Computed values

Q: What does transition-state theory on rev-vdW-DF2//r2SCAN+rVV10 give for the reaction O-H* + Hf(MeCp)2Me(OMe) → O-Hf(MeCp)2Me* + MeOH (Hf(MeCp)2Me(OMe) = methoxo(methyl)bis(methylcyclopentadienyl)hafnium) at a full inhibitor layer of ethanol (bound by EtOH + OH* → C2H5O* + H2O; 5.9 per nm²) on non-crystalline HfO2 with 6.7 surface OH groups per square nanometer (1.19 nm² supercell, gas pressure 10 Pa) (remark: not checked against measurements; a surface atom is drawn up, over an unknown barrier; one patch of a glass that a learned potential made; the separated products may be too high; with estimated vibrations)?
A: The k_B T² d ln k_des/dT for the gaseous product at 250 °C is 0.30 eV and the base-10 logarithm of the product desorption rate constant in s⁻¹ at 250 °C is 12.8.

Task: estimate the transition-state theory on rev-vdW-DF2//r2SCAN+rVV10 result for the reaction Ru(tmm)(CO)3 → Ru(tmm)(CO)2* + CO (Ru(tmm)(CO)3 = tricarbonyl(trimethylenemethane)ruthenium) on Si(100)-2×1 fully covered by H–Si–Si–NH2 dimers with the same orientation along the row (1.18 nm² supercell, gas pressure 10 Pa) (remark: not checked against measurements).
Answer: k_B T² d ln k_des/dT for the gaseous product at 250 °C 0.09 eV and base-10 logarithm of the product desorption rate constant in s⁻¹ at 250 °C 13.0

Task: estimate the transition-state theory on optB88-vdW//r2SCAN+rVV10 result for the reaction Ru(PhEt)(Et-chd) → Ru(PhEt)* + Et-chd (Ru(PhEt)(Et-chd) = (1-ethyl-1,4-cyclohexadiene)(ethylbenzene)ruthenium) on a-Al2O3 with 7.2 F/nm² (1.11 nm² supercell, gas pressure 10 Pa) (remark: not checked against measurements; one patch of a glass that a learned potential made; the slab has a lower form).
Answer: k_B T² d ln k_des/dT for the gaseous product at 250 °C 0.56 eV and base-10 logarithm of the product desorption rate constant in s⁻¹ at 250 °C 10.9

Q: What does transition-state theory on HSE06-D3(BJ)//r2SCAN+rVV10 give for the reaction O-H* + MoF6 → O-MoF5* + HF (with that O pulled off the surface in the product's settled form) on non-crystalline InGaZnO4 with 6.9 surface OH groups per square nanometer (1.16 nm² supercell, gas pressure 10 Pa) (remark: not checked against measurements; a lower, reacted state exists; one patch of a glass that a learned potential made; other bonds change too; the slab has a lower form; with estimated vibrations)?
A: The k_B T² d ln k_des/dT for the gaseous product at 250 °C is 0.86 eV and the base-10 logarithm of the product desorption rate constant in s⁻¹ at 250 °C is 8.1.

Q: What does transition-state theory on r2SCAN+rVV10 give for the reaction C2F3O2* + H2O → CF3COOH + OH* at a full inhibitor layer of CF3COOH (bound by CF3COOH + OH* → C2O2F3* + H2O; 3.4 per nm²) on non-crystalline SiO2 with 4.1 surface OH groups per square nanometer (1.45 nm² supercell, gas pressure 10 Pa) (remark: this method missed its lab check on layers' densities and losses; one patch of a glass that a learned potential made; the slab has a lower form; with estimated vibrations)?
A: The k_B T² d ln k_des/dT for the gaseous product at 250 °C is 0.73 eV, the log10 of the prefactor of desorption of the gaseous product in s⁻¹ at 250 °C is 17.2 and the base-10 logarithm of the product desorption rate constant in s⁻¹ at 250 °C is 10.2.

Q: What does transition-state theory on optB88-vdW//r2SCAN+rVV10 give for the reaction O-H* + HfCp2Me2 → O-Hf(C5H5)2Me* + CH4 (HfCp2Me2 = bis(cyclopentadienyl)dimethylhafnium) on wurtzite CoO(0001) with 5.7 bridging OH per nm² (a model of native cobalt oxide) (1.40 nm² supercell, gas pressure 10 Pa) (remark: not checked against measurements; this method nearly closes the oxide's gap)?
A: The k_B T² d ln k_des/dT for the gaseous product at 250 °C is 0.18 eV and the base-10 logarithm of the product desorption rate constant in s⁻¹ at 250 °C is 12.6.

Task: estimate the transition-state theory on ωB97M-V//r2SCAN+rVV10 result for the reaction O-H* + MoO2(acac)2 → O-MoO2(acac)* + Hacac (MoO2(acac)2 = bis(acetylacetonato)dioxomolybdenum) on hydroxylated monoclinic ZrO2(-111), with 4.5 bridging OH per nm² (1.33 nm² cell, gas at 10 Pa) (remark: not checked against measurements; with estimated vibrations).
Answer: k_B T² d ln k_des/dT for the gaseous product at 250 °C 0.91 eV and base-10 logarithm of the product desorption rate constant in s⁻¹ at 250 °C 8.3

Task: estimate the transition-state theory on HSE06-D3(BJ)//r2SCAN+rVV10 result for the reaction Mo(NMe2)3* + H2 → MoH(NMe2)2* + HNMe2 on amorphous MoO3 with 4.1 OH per nm² (a model of molybdenum's native oxide), carrying the product of O-H* + Mo(NMe2)4 → O-Mo(NMe2)3* + HNMe2 (1.46 nm² supercell, gas pressure 10 Pa) (remark: not checked against measurements; a structure isn't fully relaxed; its electronic state is in doubt; one patch of a glass that a learned potential made; the precursor's own reaction is doubtful).
Answer: k_B T² d ln k_des/dT for the gaseous product at 250 °C 0.59 eV and base-10 logarithm of the product desorption rate constant in s⁻¹ at 250 °C 11.5

Q: What does transition-state theory on optB88-vdW//r2SCAN+rVV10 give for the reaction [C6H6N]* + Si(NCO)4 → NCO* + [C6H6N]Si(NCO)3 at a full inhibitor layer of aniline (bound by aniline → C6H6N* + ½ H2; 5.4 per nm²) on clean Cu(111) surface (1.48 nm² supercell, gas pressure 10 Pa) (remark: not checked against measurements; a surface atom is drawn up, over an unknown barrier; the separated products may be too high; with estimated vibrations)?
A: The k_B T² d ln k_des/dT for the gaseous product at 250 °C is 0.91 eV and the base-10 logarithm of the product desorption rate constant in s⁻¹ at 250 °C is 10.6.

Q: What does transition-state theory on rev-vdW-DF2//r2SCAN+rVV10 give for the reaction C4H9S* + H2 → BuSH + H* at a full inhibitor layer of butanethiol (bound by BuSH → C4H9S* + ½ H2; 6.1 per nm²) on clean Co(0001) surface (1.47 nm² supercell, gas pressure 10 Pa) (remark: r2SCAN+rVV10 missed its lab check on layers' densities and losses)?
A: The k_B T² d ln k_des/dT for the gaseous product at 250 °C is 1.00 eV and the base-10 logarithm of the product desorption rate constant in s⁻¹ at 250 °C is 9.0.

Q: What does transition-state theory on optB88-vdW//r2SCAN+rVV10 give for the reaction C4H3S* + H2 → thiophene + H* at a full inhibitor layer of thiophene (bound by thiophene → C4H3S* + ½ H2; 3.9 per nm²) on bare TiN(100) (1.78 nm² cell, gas at 10 Pa) (remark: r2SCAN+rVV10 missed its lab check on layers' densities and losses; other bonds change too)?
A: The k_B T² d ln k_des/dT for the gaseous product at 250 °C is 0.88 eV and the base-10 logarithm of the product desorption rate constant in s⁻¹ at 250 °C is 8.5.

Task: estimate the transition-state theory on rev-vdW-DF2//r2SCAN+rVV10 result for the reaction N-H* + Mn(iPr-amd)2 → N-Mn(iPr-amd)* + HiPr-amd (Mn(iPr-amd)2 = bis(N,N'-diisopropylacetamidinato)manganese) on amorphous Si3N4 with surface densities of 4.3 NH2 and 4.3 NH per nm² (2.33 nm² supercell, gas pressure 10 Pa) (remark: not checked against measurements; its edge-sharing tetrahedra may be unusually reactive; one patch of a glass that a learned potential made; the slab has a lower form).
Answer: k_B T² d ln k_des/dT for the gaseous product at 250 °C 1.06 eV and base-10 logarithm of the product desorption rate constant in s⁻¹ at 250 °C 9.6

Q: What does transition-state theory on r2SCAN+rVV10 give for the reaction O-H* + HfCpCl3 → O-HfCl3* + CpH (HfCpCl3 = trichloro(cyclopentadienyl)hafnium) on disordered RuO2 layer on Ru(0001), with 3.8 OH per nm² (a model of ruthenium's native oxide) (1.57 nm² cell, gas at 10 Pa) (remark: not checked against measurements; one patch of a glass that a learned potential made)?
A: The k_B T² d ln k_des/dT for the gaseous product at 250 °C is 0.80 eV, the log10 of the prefactor of desorption of the gaseous product in s⁻¹ at 250 °C is 16.8 and the base-10 logarithm of the product desorption rate constant in s⁻¹ at 250 °C is 9.1.

Task: estimate the transition-state theory on rev-vdW-DF2//r2SCAN+rVV10 result for the reaction Ge-H* + Ru(EtCp)2 → Ge-Ru(EtCp)* + EtCpH (Ru(EtCp)2 = bis(ethylcyclopentadienyl)ruthenium) on Si0.5Ge0.5(100) surface with each dimer's Si bearing OH and its Ge bearing H, on alternate sides of the dimer row (1.22 nm² supercell, gas pressure 10 Pa) (remark: not checked against measurements; one random arrangement of the alloy).
Answer: k_B T² d ln k_des/dT for the gaseous product at 250 °C 1.57 eV and base-10 logarithm of the product desorption rate constant in s⁻¹ at 250 °C 4.3

Q: What does transition-state theory on rev-vdW-DF2//r2SCAN+rVV10 give for the reaction Co(CO)2(C5H4)* + H2 → Co(CO)(C5H4)(H2)* + CO (with the co-reactant's H-H bond parted) on Cu2O(100) with 5.6 bridging OH per nm² (a model of copper's native oxide), carrying the product of CoCp(CO)2 → C7H4CoO2* + H* (by C-H scission) (1.43 nm² supercell, gas pressure 10 Pa) (remark: not checked against measurements; the precursor's own reaction is doubtful; with estimated vibrations)?
A: The k_B T² d ln k_des/dT for the gaseous product at 250 °C is 0.13 eV and the base-10 logarithm of the product desorption rate constant in s⁻¹ at 250 °C is 13.0.

Task: estimate the transition-state theory on r2SCAN+rVV10 result for the reaction C4H10O3P* → C4H9O3P + H* at a full inhibitor layer of butylphosphonic acid (bound by BuPO3H2 → PC4H10O3* + ½ H2; 4.8 per nm²) on clean Pt(111) surface (simulation cell cross-section 1.67 nm²) (remark: this method missed its lab check on layers' densities and losses; other bonds change too; the reference surface relaxed to a lower form).
Answer: k_B T² d ln k_des/dT for the gaseous product at 250 °C 2.60 eV, log10 of the prefactor of desorption of the gaseous product in s⁻¹ at 250 °C 21.3 and base-10 logarithm of the product desorption rate constant in s⁻¹ at 250 °C -3.7

Task: estimate the transition-state theory on HSE06-D3(BJ)//r2SCAN+rVV10 result for the reaction Mo(CO)2(NO)* + H2 → Mo(CO)(NO)(H2)* + CO on amorphous WO3 with 4.1 OH per nm² (a model of tungsten's native oxide), carrying the product of O-H* + Mo(MeCp)(CO)2(NO) → O-Mo(CO)2(NO)* + MeCpH (1.46 nm² supercell, gas pressure 10 Pa) (remark: not checked against measurements; one patch of a glass that a learned potential made; the precursor's own reaction is doubtful).
Answer: k_B T² d ln k_des/dT for the gaseous product at 250 °C 0.12 eV and base-10 logarithm of the product desorption rate constant in s⁻¹ at 250 °C 12.7